Computed values

| formula | space group | case | theory | surface energy [J/m²] |
|---|---|---|---|---|
| Mo₂O₃ | R-3c, #167 | (0001)-oriented surface | r2SCAN+U | 1.52 |
| MoCr₂Al₈ | C2/m, #12 | (113)-oriented surface | r2SCAN | 1.26 |
| (ClF₆)(BF₄) | P4/n, #85 | (111)-oriented surface | r2SCAN | 0.08 |
| NaBaTaReO₆ | P4/nmm, #129 | (001)-oriented surface | r2SCAN | 1.32 |
| Sc2CrCo3 | P63/mmc | (0001) surface | r2SCAN+rVV10 | 2.00 |
| Al₃CrO₆ | R32, #155 | (01-15)-oriented surface | r2SCAN+U | 2.11 |
| Zr3Ta2N4 | P63/mmc | (21-30) surface | PBEsol | 2.52 |
| MoRu3 | P-6m2 | (10-12) surface | r2SCAN | 2.98 |